First-principles data

We ran GGA-PBE on Fe3Ni5 intermetallic [Pmm2] (-0.5% biaxial strain in the (001) plane) and found that its longest Ni–X distance (X = first-shell neighbor) is 2.599 Å and its ε⊥ (normal to the (001) plane) is 0.403 %.
When a freestanding sheet of BiInSb4Te9 (+1.6% biaxial strain in its plane) is calculated with GGA-PBE, the hole eff. mass (directional harmonic avg.) is 0.431 m_e.